{"compound": "anatase-type TiO₂ containing 1 interstitial Li and 1 Ti-site Sc for every 16 formula units", "system": "most stable arrangement identified, unstressed, Pmm2 (No. 25), ideal anatase frame with a ≤ b", "method": "PBEsol on r²SCAN+rVV10 geometries", "remark": "not checked against measurements", "average a-axis dynamical effective charge of scandium [e]": 4.51, "⟨Z*_bb⟩ of Sc [e]": 4.50, "site-averaged BEC of Sc along c [e]": 4.10, "average a-axis dynamical effective charge of titanium [e]": 6.48, "⟨Z*_bb⟩ of Ti [e]": 6.43, "site-averaged BEC of Ti along c [e]": 5.64}
{"compound": "reactant complex of the gas-phase protolysis Cu(P(CH3)3)Cp + HCOOH → Cu(P(CH3)3)(HCOO) + CpH", "system": "in the singlet electronic state", "method": "ωB97M-V//ωB97X-D3(BJ)", "remark": "not checked against measurements", "relative enthalpy at 298 K (vs. separated reactants) [kJ mol⁻¹]": -33.4}
{"compound": "a-InGaZnO (In:Ga:Zn = 1:3:6)", "system": "Zn atom (bonded to 4 O at 1.91 to 2.00 Å), pristine, quenched model 6", "method": "r²SCAN with semicore states", "remark": "such values missed their lab check; a learned potential made the glass; the sign means little, as η is near 1", "⁶⁷Zn NMR quadrupolar coupling parameter C_Q [MHz]": 11.6}
{"compound": "adsorbate-free Co (0001) facet", "system": "surface Co atom (bonded to 9 Co, and to C and O of the adsorbate; level with the adsorbate-free surface's top heavy atom; one of 3 alike) beside the adsorbed product of the step CCTBA → CO* + C11H10Co2O5* (CCTBA dissociates at its Co-C bond), coverage 1.19 × 10¹⁴ cm⁻²", "method": "RPBE ΔSCF on r²SCAN+rVV10 geometries", "remark": "its lab check passed, but had no case like this; the product may have lower forms; about the mean of a spin-split line", "ΔBE(Co 2p3/2) vs. the substrate peak [eV]": -0.13}
{"compound": "adsorbate-free W (110) facet", "system": "Ru atom (bonded to 6 C, and to 4 W of the surface) of intact adsorbed Ru(EtCp)2, coverage 0.88 × 10¹⁴ cm⁻²", "method": "r²SCAN ΔSCF on r²SCAN+rVV10 geometries", "remark": "its lab check passed, but had no case like this; partly dissociated, with a bond stretched by over 18%; its calibration, in a metal, may not carry over; less sure for a transition metal in a compound", "Ru 3d5/2 core-level binding energy relative to E_F (calibrated against one experimental peak) [eV]": 279.99}
{"compound": "the reaction NiCp2(g) + 3 Al(N(CH3)2)3(g) → NiAl3(s) + 9 CH3NCH2(g) + 5 C2H2(g) + 9/2 H2(g)", "method": "rev-vdW-DF2", "remark": "this method missed its lab check, putting depositions too far uphill", "electronic contribution to the reaction energy [eV]": 20.98, "thermodynamic driving force as ΔG of reaction at 200 °C, each gas at 1 bar [eV]": 8.25, "thermodynamic driving force as ΔG of reaction at 300 °C, each gas at 1 bar [eV]": 6.01, "thermodynamic driving force as ΔG of reaction at 400 °C, each gas at 1 bar [eV]": 3.75}
{"compound": "am-In₂O₃", "system": "O atom (bonded to 4 In; 3.13 Å from the defect) at interstitial H (charge +1; as a hydroxyl; nearest metals In at 2.6 Å, In at 2.7 Å, In at 2.8 Å, In at 2.9 Å and In at 2.9 Å)", "method": "LAK on r²SCAN geometries", "remark": "such values missed their lab check; a learned potential made the glass; the sign means little, as η is near 1", "¹⁷O quadrupole coupling C_Q (eQV_zz/h) [MHz]": 1.61}
{"compound": "initially bare anatase TiO2(001), after adsorbing 7.0 HCl per nm²", "system": "removal of one surface atom as TiCl4(g), 1.28 nm² cell", "method": "HSE06//r²SCAN+rVV10", "remark": "not checked against measurements; a rebuilt layer, which a real surface needn't reach; an upper bound; the starting surface has a lower form", "removal energy at the easiest site found, with any ligands taken from the surface [eV]": 2.00}
{"compound": "wurtzite GaN", "space_group": "P63mc", "system": "Li on Ga's site next to Sc on Ga's site, charge -1, spin 1/2, about C1 symmetry, nucleus: N with 3 Ga at 1.94 to 1.95 Å and 1 Li at 2.36 Å, with the most spin", "method": "DFT-HSE06", "smallest-magnitude principal value of the ¹⁴N hyperfine tensor [MHz]": -7.36, "principal component of A(¹⁴N) with the second-largest magnitude [MHz]": -7.43, "¹⁴N hyperfine A-tensor eigenvalue with the largest absolute value [MHz]": 102, "core-polarization correction to the ¹⁴N Fermi-contact hyperfine coupling [MHz]": -36.9}
{"compound": "Gd,F-codoped polar orthorhombic HfO₂ (Pca2₁) with Gd on 12.5% of cation sites and F on 6.25% of anion sites", "system": "stress-free, Hf₂₈Gd₄O₆₀F₄ SQS supercell, one configuration", "method": "DFT-PBEsol", "remark": "not checked against measurements", "B_H [GPa]": 211, "shear modulus (Voigt–Reuss–Hill average) [GPa]": 100}
{"compound": "stepped Ir(211) with one Ir atom at a depth of 0.7 Å replaced by Sc", "method": "r²SCAN+rVV10 on rescaled rev-vdW-DF2 geometries", "remark": "the same calculation in rev-vdW-DF2 missed its lab check on pure metals", "E_sub (Sc replacing Ir, solid Sc and Ir as references) [eV]": -3.24, "ΔE_seg (this site minus the equivalent site at 4.6 Å depth) [eV]": -1.15}
{"compound": "adsorbate-free Ta (110) facet", "system": "surface Ta atom (bonded to 10 Ta, and to 2 Cl and Mo of the adsorbate; 0.2 Å above the adsorbate-free surface's top heavy atom; one of 2 alike) beside reacted MoCl5 (split into Mo (on Ta) and 5 × Cl (on Ta)), coverage 0.81 × 10¹⁴ cm⁻²", "method": "r²SCAN on r²SCAN+rVV10 geometries", "remark": "other products may be lower", "ground-state Bader charge of Ta [e]": 0.48, "net Bader charge of the core-ionized tantalum atom, core-hole charge included [e]": -0.24}
{"compound": "acetic acid adsorbed on bare monoclinic ZrO2(001)", "system": "molecular adsorption, coverage 0.93 nm⁻²", "method": "HSE06-D3//r²SCAN+rVV10", "remark": "the surface is metastable, as it has a lower form; a bond of the surface opens", "adsorption energy E_ads (negative = exothermic) [eV]": -2.84}
{"compound": "TiC", "space_group": "Fm3̄m", "system": "Iᵢ migration, stable configuration: substitutional I on the C sublattice plus the ejected C atom", "method": "PBEsol on rescaled r²SCAN geometries", "remark": "not checked against measurements; the small cell strains the interstitial, raising its energy; the small cell strains the saddle, raising its energy; a lower path may have been missed", "E_m (3D diffusion, without ZPE) [eV]": 5.08, "migration energy E_m for three-dimensional diffusion including r2SCAN ZPE [eV]": 5.07}
{"compound": "initially bare Y₂O₃(111) slab in the bixbyite structure with 4.6 O/nm² removed and 2 Br added in place of each", "system": "simulation cell with a 1.94 nm² cross-section parallel to the surface", "method": "r²SCAN+rVV10", "remark": "a rebuilt layer, which a real surface needn't reach", "pre-modification mean Bader charge, lifted surface Y bonded to 4 added Br [e]": 2.21, "mean Bader charge after the modification, lifted surface Y bonded to 4 Br of the added atoms [e]": 2.06}
{"compound": "isolated Ag atom adsorbed on 1L-MoS₂ at +1.5% biaxial strain", "method": "HSE06//r²SCAN+rVV10", "remark": "the same calculation in r2SCAN+rVV10 missed its lab check on barriers", "minimum activation energy for surface diffusion by hopping [eV]": 0.045}